DFT results

RPA@r2SCAN gives delta-Al3Pd2 a heat of formation of -0.8 eV/atom.
r2SCAN+rVV10 predicts that Ni8LiCu3 (P-3m1) has a heat of formation of 0.0 eV/atom.
RPA@r2SCAN predicts that trigonal PtSSe3Ti (P3m1) has a heat of formation of -0.8 eV/atom.
r2SCAN+D4 gives cubic AlH6NaSr (F-43m) a heat of formation of -0.4 eV/atom.
DFT (r2SCAN) predicts that tetragonal GaGeNi (P4/nmm) has a heat of formation of -0.2 eV/atom.
When Sc2S3 (Fddd) is measured, the formation enthalpy is -1171.5 kJ/mol (298 K). DFT (r2SCAN) predicts that monoclinic scandium(III) sulfide (C2/m) has a heat of formation of -2.2 eV/atom.
DFT (PBEsol) gives monoclinic NbO6PbTa (Cm) a heat of formation of -2.5 eV/atom.
BEEF-vdW gives NiAu2 (I4/mmm) a heat of formation of 0.1 eV/atom.
DFT (r2SCAN) predicts that cubic Cl6KV (F-43m) has a heat of formation of -1.5 eV/atom.
DFT (PBEsol) predicts that orthorhombic Ba2O6ScTa (Amm2) has a heat of formation of -3.3 eV/atom.
hybrid DFT (HSE06) predicts that full-Heusler Fe2GeTi (Fm-3m) has a heat of formation of -0.1 eV/atom.
In the lab, GeO2 (phase not stated) shows a formation enthalpy of -1.9 eV/atom (298 K). vdW-DF2 predicts that tetragonal germanium dioxide (I-4) has a heat of formation of -1.6 eV/atom.
DFT (r2SCAN) predicts that Ba2CaZnC4O12 (Pm) has a heat of formation of -2.2 eV/atom.
hybrid DFT (HSE06) predicts that tetragonal Pd5Ti3 (P4/mmm) has a heat of formation of -0.8 eV/atom.
rMS-RPBEl gives monoclinic ordered Mg0.75Zn0.25S0.75Te0.25 (Pm) (remark: doubtful: the cell isn't fully relaxed) a heat of formation of -1.1 eV/atom.
Experimentally, VSi2 (P6222) has a formation enthalpy of -30 kcal/mol (298 K). SevenNet-l3i5 (machine-learned potential) gives VSi2 (Fm-3m) a heat of formation of 0.0 eV/atom.